Simulation summary

| Crystal | Case | Functional | Remark | r‡(W–O) for the reacting atoms [Å] | r‡(F–Al) for the reacting atoms [Å] | r‡(W–F) for the reacting atoms [Å] | r‡(O–Al) for the reacting atoms [Å] |
|---|---|---|---|---|---|---|---|
| amorphous Al2O3 with 7.2 OH per nm² | reaction [C2H3O2]* + WF6 → F* + [C2H3O2]WF5* at a full inhibitor layer of acetic acid (bound by AcOH + OH* → C2H3O2* + H2O; 5.4 per nm²), less one molecule per cell,, 1.11 nm² cell | r2SCAN+rVV10 | one patch of a glass that a learned potential made; the reference layer relaxed to a lower form; the slab has a lower form | 1.91 | 1.74 | 2.51 | 3.94 |